Tetrakis(tert-butoxo)hafnium adsorbed on a full inhibitor layer of trimethoxy(propyl)silane (bound by Si(nPr)(OMe)3 + H* → SiC5H13O2* + CH4O; 2.5 per nm²) on non-crystalline HfO2 with 6.7 surface OH groups per square nanometer (supercell area of 1.19 nm²) was studied in r2SCAN+rVV10 (remark: crowded by its periodic images; one patch of a glass that a learned potential made), where its shortest distance from the molecule's Hf to an inhibitor's H equals 3.27 Å, its height of the precursor's Hf above the undisturbed layer's top heavy atom equals 2.9 Å and its net Bader charge of the adsorbed molecule equals 0.00 e. HfCl4 adsorbed on a full inhibitor layer of butanal (bound by butanal → C4H7O* + ½ H2; 6.1 per nm²) on Co(0001) (clean surface) (supercell area of 1.47 nm²) was studied in r2SCAN+rVV10, where its shortest distance from the molecule's Hf to an inhibitor's H equals 2.77 Å, its height of the precursor's Hf above the undisturbed layer's top heavy atom equals 3.3 Å and its net Bader charge of the adsorbed molecule equals 0.00 e. HfCl4 adsorbed on a full inhibitor layer of tris(dimethylamino)(methyl)silane (bound by SiMe(NMe2)3 → SiC5H15N2* + C2H6N*; 1.3 per nm²) on W(110) (clean surface) (supercell area of 1.48 nm²) was studied in r2SCAN+rVV10, where its shortest distance from the molecule's Hf to an inhibitor's H equals 3.02 Å, its height of the precursor's Hf above the undisturbed layer's top heavy atom equals 2.6 Å and its net Bader charge of the adsorbed molecule equals -0.06 e. Within r2SCAN+rVV10, tetrakis(dimethylamido)hafnium adsorbed on a full inhibitor layer of 1,3-dimethylimidazol-2-ylidene (bound by IMe → C5H7N2* + ½ H2; 3.4 per nm²) on Cu(111) (clean surface) (supercell area of 1.48 nm²) is found to have a shortest distance from the molecule's Hf to an inhibitor's H of 3.15 Å, a height of the precursor's Hf above the undisturbed layer's top heavy atom of 3.1 Å and a net Bader charge of the adsorbed molecule of -0.01 e.